{"compound": "ZrBa2O3F2", "space_group": "I-4m2", "method": "r2SCAN+rVV10", "minimum optical vibrational frequency [1/cm]": 81, "highest phonon frequency at Γ with the non-analytical term correction [1/cm]": 703}
{"compound": "InSbSe", "space_group": "P3m1", "method": "HSE06", "calculated minimum direct band gap [eV]": 0.36}
{"compound": "Pr3CBr5", "space_group": "P-1", "method": "r2SCAN+rVV10", "density [g/cc]": 4.98, "formation energy with respect to competing phases [meV atom⁻¹]": -5}
{"compound": "Ga2CaCl6", "space_group": "R-3", "method": "r2SCAN+rVV10", "calculated bandgap [eV]": 4.3}
{"compound": "AlZr2C MAX phase", "method": "PBEsol", "density [g/cc]": 5.41, "electronic DOS g(EF) [per eV per atom]": 0.31, "observed": "density 5.3 g/cm³ (theoretical density from lattice parameters)"}
{"compound": "Ga2ZnGeO6", "space_group": "R3", "method": "DD-RSH-CAM with spin-orbit coupling", "calculated bandgap [eV]": 5.5}
{"compound": "ZnHg2Br6", "space_group": "C222", "method": "r2SCAN+rVV10", "formation enthalpy [eV per atom]": -0.7}
{"compound": "LiBr3·H2O", "space_group": "Cm", "method": "r2SCAN+rVV10", "density [g/cc]": 2.85, "cohesion energy [eV per atom]": 2.85}
{"compound": "AgK4Br5", "space_group": "I4/m", "method": "r2SCAN+rVV10", "density [g/cc]": 3.42, "cohesion energy [eV per atom]": 3.07}
{"compound": "α-Rb2CO3", "space_group": "P63/mmc", "method": "r²SCAN", "net spin moment [Bohr magnetons per atom]": 0.0}
{"compound": "InBiBr6", "space_group": "R-3", "method": "r2SCAN+rVV10", "formation enthalpy [eV per atom]": -0.9}
{"compound": "TcHfN", "space_group": "P4/nmm", "method": "LDA", "TDDFT absorption depth at 30.4 nm [nm]": 6.5, "TDDFT absorption depth at 58.4 nm [nm]": 6.1, "TDDFT reflectance at 30.4 nm [%]": 3.57, "TDDFT reflectance at 58.4 nm [%]": 21.1}
{"compound": "CaSrO2", "space_group": "R-3m", "method": "a calculation of effective masses (r2SCAN on HSE06's structure, without spin-orbit coupling)", "magnitude of the exchange splitting of the valence band edge [eV]": 0.00}
{"compound": "Pd2InSb", "space_group": "P-6m2", "method": "PBEsol", "bulk resistivity at room temperature [μΩ-cm]": 14}
{"compound": "Cu2Si3P5", "space_group": "C2", "method": "r²SCAN", "density [g/cc]": 3.43, "formation energy with respect to competing phases [meV atom⁻¹]": 21, "cohesion energy [eV per atom]": 4.12, "electronic DOS g(EF) [per eV per atom]": 0.41}
{"compound": "Y3Pd2Si3", "space_group": "Cmcm", "method": "r2SCAN+rVV10, from the Fermi surface", "directionally averaged Drude plasma energy [eV]": 2.58}